formula & symmetry & functional & result \\
\hline
cristobalite-like GeSe2 & I-42d & r²SCAN+rVV10 & square root of the c-axis mean-square displacement (MSD) of Ge at 298 K 0.102 Å; r.m.s. amplitude of thermal vibration of Ge transverse to the c-axis at T = 298 K 0.109 Å; square root of the c-axis mean-square displacement (MSD) of Se at 298 K 0.131 Å; r.m.s. amplitude of thermal vibration of Se transverse to the c-axis at T = 298 K 0.119 Å \\
GaMgAgTe$_{3}$ & Cm, no. 8 & r²SCAN+rVV10 & RMS atomic displacement (Ag, a axis, 298 K) 0.175 Å; RMS atomic displacement (Ag, b axis, 298 K) 0.186 Å; square root of the c-axis mean-square displacement (MSD) of Ag at 298 K 0.173 Å; RMS atomic displacement (Mg, a axis, 298 K) 0.145 Å; RMS atomic displacement (Mg, b axis, 298 K) 0.148 Å; square root of the c-axis mean-square displacement (MSD) of Mg at 298 K 0.140 Å \\
GaInBa$_{2}$Se$_{5}$ & Cmc2$_{1}$, no. 36 & r²SCAN+rVV10 & RMS atomic displacement (Ba, a axis, 298 K) 0.094 Å; RMS atomic displacement (Ba, b axis, 298 K) 0.126 Å; square root of the c-axis mean-square displacement (MSD) of Ba at 298 K 0.120 Å; RMS atomic displacement (In, a axis, 298 K) 0.100 Å; RMS atomic displacement (In, b axis, 298 K) 0.156 Å; square root of the c-axis mean-square displacement (MSD) of In at 298 K 0.119 Å \\
AlInSeS$_{2}$ & Cmc2$_{1}$, no. 36 & r²SCAN+rVV10 & RMS atomic displacement (In, a axis, 298 K) 0.098 Å; RMS atomic displacement (In, b axis, 298 K) 0.123 Å; square root of the c-axis mean-square displacement (MSD) of In at 298 K 0.101 Å; RMS atomic displacement (Al, a axis, 298 K) 0.096 Å; RMS atomic displacement (Al, b axis, 298 K) 0.121 Å; square root of the c-axis mean-square displacement (MSD) of Al at 298 K 0.093 Å \\
TaSrAsO$_{6}$ & P312, no. 149 & r2SCAN & square root of the c-axis mean-square displacement (MSD) of O at 298 K 0.092 Å; r.m.s. amplitude of thermal vibration of O transverse to the c-axis at T = 298 K 0.084 Å \\
Ag$_{2}$BeSiSe$_{4}$ & I-4 & r2SCAN & square root of the c-axis mean-square displacement (MSD) of Se at 298 K 0.122 Å; r.m.s. amplitude of thermal vibration of Se transverse to the c-axis at T = 298 K 0.107 Å \\
AgCuIn$_{2}$Te$_{2}$Se$_{2}$ & C2 & r²SCAN+rVV10 & RMS atomic displacement (Se, a axis, 298 K) 0.119 Å; RMS atomic displacement (Se, b axis, 298 K) 0.128 Å; square root of the c-axis mean-square displacement (MSD) of Se at 298 K 0.121 Å \\
TlH$_{2}$PO$_{3}$ & Pna2$_{1}$, no. 33 & r2SCAN & RMS atomic displacement (P, a axis, 298 K) 0.140 Å; RMS atomic displacement (P, b axis, 298 K) 0.143 Å; square root of the c-axis mean-square displacement (MSD) of P at 298 K 0.167 Å; RMS atomic displacement (O, a axis, 298 K) 0.174 Å; RMS atomic displacement (O, b axis, 298 K) 0.183 Å; square root of the c-axis mean-square displacement (MSD) of O at 298 K 0.211 Å \\
MnZnBi$_{2}$O$_{6}$ & R3, no. 146 & r²SCAN+U & square root of the c-axis mean-square displacement (MSD) of O at 298 K 0.086 Å; r.m.s. amplitude of thermal vibration of O transverse to the c-axis at T = 298 K 0.089 Å \\
SnHgCu$_{2}$Se$_{2}$S$_{2}$ & C2, no. 5 & r2SCAN & RMS atomic displacement (S, a axis, 298 K) 0.103 Å; RMS atomic displacement (S, b axis, 298 K) 0.108 Å; square root of the c-axis mean-square displacement (MSD) of S at 298 K 0.109 Å \\
RuCo$_{3}$ & P$\bar{6}$m2, no. 187 & r2SCAN & square root of the c-axis mean-square displacement (MSD) of Co at 298 K 0.067 Å; r.m.s. amplitude of thermal vibration of Co transverse to the c-axis at T = 298 K 0.073 Å; square root of the c-axis mean-square displacement (MSD) of Ru at 298 K 0.072 Å; r.m.s. amplitude of thermal vibration of Ru transverse to the c-axis at T = 298 K 0.048 Å \\
CrMn$_{2}$GeS$_{6}$ & R3, no. 146 & r2SCAN & square root of the c-axis mean-square displacement (MSD) of Mn at 298 K 0.087 Å; r.m.s. amplitude of thermal vibration of Mn transverse to the c-axis at T = 298 K 0.084 Å; square root of the c-axis mean-square displacement (MSD) of Cr at 298 K 0.081 Å; r.m.s. amplitude of thermal vibration of Cr transverse to the c-axis at T = 298 K 0.079 Å; square root of the c-axis mean-square displacement (MSD) of Ge at 298 K 0.102 Å; r.m.s. amplitude of thermal vibration of Ge transverse to the c-axis at T = 298 K 0.097 Å \\
CuS$_{3}$O$_{9}$ & Cc, no. 9 & r2SCAN & RMS atomic displacement (O, a axis, 298 K) 0.160 Å; RMS atomic displacement (O, b axis, 298 K) 0.157 Å; square root of the c-axis mean-square displacement (MSD) of O at 298 K 0.149 Å \\
CuTlPO$_{4}$ & C2/c, no. 15 & r2SCAN & RMS atomic displacement (P, a axis, 298 K) 0.100 Å; RMS atomic displacement (P, b axis, 298 K) 0.094 Å; square root of the c-axis mean-square displacement (MSD) of P at 298 K 0.092 Å; RMS atomic displacement (O, a axis, 298 K) 0.130 Å; RMS atomic displacement (O, b axis, 298 K) 0.122 Å; square root of the c-axis mean-square displacement (MSD) of O at 298 K 0.113 Å \\
IrRhMg$_{2}$O$_{6}$ & R3, no. 146 & r2SCAN & square root of the c-axis mean-square displacement (MSD) of O at 298 K 0.077 Å; r.m.s. amplitude of thermal vibration of O transverse to the c-axis at T = 298 K 0.069 Å \\
chalcopyrite SnMgSb$_{2}$ & - & r²SCAN+rVV10 & square root of the c-axis mean-square displacement (MSD) of Mg at 298 K 0.145 Å; r.m.s. amplitude of thermal vibration of Mg transverse to the c-axis at T = 298 K 0.141 Å; square root of the c-axis mean-square displacement (MSD) of Sn at 298 K 0.117 Å; r.m.s. amplitude of thermal vibration of Sn transverse to the c-axis at T = 298 K 0.126 Å; square root of the c-axis mean-square displacement (MSD) of Sb at 298 K 0.126 Å; r.m.s. amplitude of thermal vibration of Sb transverse to the c-axis at T = 298 K 0.124 Å \\
MgInGaF6 & P312 & r2SCAN & square root of the c-axis mean-square displacement (MSD) of F at 298 K 0.153 Å; r.m.s. amplitude of thermal vibration of F transverse to the c-axis at T = 298 K 0.131 Å \\
GaCa$_{2}$SbSe$_{5}$ & Cmc2$_{1}$, no. 36 & r²SCAN+rVV10 & RMS atomic displacement (Sb, a axis, 298 K) 0.094 Å; RMS atomic displacement (Sb, b axis, 298 K) 0.101 Å; square root of the c-axis mean-square displacement (MSD) of Sb at 298 K 0.116 Å; RMS atomic displacement (Se, a axis, 298 K) 0.099 Å; RMS atomic displacement (Se, b axis, 298 K) 0.112 Å; square root of the c-axis mean-square displacement (MSD) of Se at 298 K 0.107 Å \\
NdP$_{3}$O$_{9}$ & C222$_{1}$, no. 20 & r2SCAN & RMS atomic displacement (Nd, a axis, 298 K) 0.071 Å; RMS atomic displacement (Nd, b axis, 298 K) 0.074 Å; square root of the c-axis mean-square displacement (MSD) of Nd at 298 K 0.077 Å; RMS atomic displacement (P, a axis, 298 K) 0.076 Å; RMS atomic displacement (P, b axis, 298 K) 0.083 Å; square root of the c-axis mean-square displacement (MSD) of P at 298 K 0.094 Å \\
InGeAsS & P3m1, no. 156 & r²SCAN+rVV10 & square root of the c-axis mean-square displacement (MSD) of S at 298 K 0.143 Å; r.m.s. amplitude of thermal vibration of S transverse to the c-axis at T = 298 K 0.106 Å \\
orthorhombic La(CO$_{3}$)(OH) & P2$_{1}$2$_{1}$2$_{1}$, no. 19 & r2SCAN & RMS atomic displacement (La, a axis, 298 K) 0.073 Å; RMS atomic displacement (La, b axis, 298 K) 0.077 Å; square root of the c-axis mean-square displacement (MSD) of La at 298 K 0.085 Å; RMS atomic displacement (H, a axis, 298 K) 0.218 Å; RMS atomic displacement (H, b axis, 298 K) 0.177 Å; square root of the c-axis mean-square displacement (MSD) of H at 298 K 0.151 Å \\
CdHg$_{3}$S$_{4}$ & Pmn2$_{1}$, no. 31 & r²SCAN+rVV10 & RMS atomic displacement (Hg, a axis, 298 K) 0.194 Å; RMS atomic displacement (Hg, b axis, 298 K) 0.194 Å; square root of the c-axis mean-square displacement (MSD) of Hg at 298 K 0.201 Å; RMS atomic displacement (Cd, a axis, 298 K) 0.151 Å; RMS atomic displacement (Cd, b axis, 298 K) 0.151 Å; square root of the c-axis mean-square displacement (MSD) of Cd at 298 K 0.154 Å \\
Cu$_{2}$Ba$_{2}$O$_{5}$ & Pna2$_{1}$, no. 33 & r2SCAN & RMS atomic displacement (Ba, a axis, 298 K) 0.120 Å; RMS atomic displacement (Ba, b axis, 298 K) 0.098 Å; square root of the c-axis mean-square displacement (MSD) of Ba at 298 K 0.095 Å; RMS atomic displacement (Cu, a axis, 298 K) 0.087 Å; RMS atomic displacement (Cu, b axis, 298 K) 0.101 Å; square root of the c-axis mean-square displacement (MSD) of Cu at 298 K 0.084 Å \\
AlAgSeS & Cc, no. 9 & r2SCAN & RMS atomic displacement (Ag, a axis, 298 K) 0.165 Å; RMS atomic displacement (Ag, b axis, 298 K) 0.165 Å; square root of the c-axis mean-square displacement (MSD) of Ag at 298 K 0.174 Å; RMS atomic displacement (Al, a axis, 298 K) 0.105 Å; RMS atomic displacement (Al, b axis, 298 K) 0.105 Å; square root of the c-axis mean-square displacement (MSD) of Al at 298 K 0.102 Å \\